With rVV10, we obtain for a two-dimensional crystal of uranyl metaborate (C2/c) (1 monolayer) a valence band maximum below the vacuum level of 8.1 eV.
With r2SCAN+D3(BJ), we obtain for the Ga3 N2 P1 (100) surface (Imm2) (d_slab = 10.2 Å) a valence band maximum below the vacuum level of 5.6 eV.
Calculations on the As1 Au1 Sr1 (11-20) surface (P-6m2) (d_slab = 4.4 Å) with HSE yield a valence band maximum below the vacuum level of 3.8 eV.
With r²SCAN, we obtain for the ordered In0.2Al0.8Sb (100) surface (I-4m2) (d_slab = 8.8 Å) a valence band maximum below the vacuum level of 5.0 eV.
With r²SCAN, we obtain for a two-dimensional crystal of ordered In0.75Ga0.25Se0.75S0.25 a valence band maximum below the vacuum level of 6.3 eV.
With r2SCAN+rVV10, we obtain for the (110) surface of M-YTaO4 (C2/c) (4.7 Å film) a valence band maximum below the vacuum level of 6.5 eV.
Calculations on the (110) surface of ZrO2 (Pca21) (7.3 Å film) with GGA-PBEsol yield a valence band maximum below the vacuum level of 5.8 eV.
Calculations on the ordered HgS0.5Se0.5 (110) surface (I-42d) (d_slab = 12.7 Å) with DFT-LDA yield a valence band maximum below the vacuum level of 5.5 eV.
Calculations on a sheet of HfS2 (R-3m) (1 layer) with HSEsol yield a valence band maximum below the vacuum level of 7.0 eV.
Calculations on the Ac1 H1 O2 (100) surface (P21) (d_slab = 4.2 Å) with GGA-PBEsol yield a valence band maximum below the vacuum level of 4.6 eV.
With HISS, we obtain for a slab model of the (10-10) surface of Ag1 Cl6 Rb2 Rh1 (with a thickness of about 12 Å, orientation given in the ordered crystal's own axes) a valence band maximum below the vacuum level of 6.5 eV.
Calculations on the Mn2 O6 Pb1 (11-20) surface (P-31m) (d_slab = 9.8 Å) with r²SCAN (remark: not the ground state) yield a valence band maximum below the vacuum level of 6.7 eV.
With WC, we obtain for the (001) surface of Al2MoO6 (P42/mnm) (8.6 Å film) a valence band maximum below the vacuum level of 5.2 eV.
With r2SCAN+D3(BJ), we obtain for a sheet of Hf3Ti2S10 (C2/m) (2 layers) a valence band maximum below the vacuum level of 6.4 eV.
With HSE12s, we obtain for the Bi1 K1 S1 Se1 (11-20) surface (R3m) (d_slab = 10.4 Å) a valence band maximum below the vacuum level of 4.9 eV.
Calculations on a two-dimensional crystal of Bi2 Sb4 Se1 Te8 (Cm) (2-layer) with r2SCAN-L (remark: doubtful) yield a valence band maximum below the vacuum level of 4.8 eV.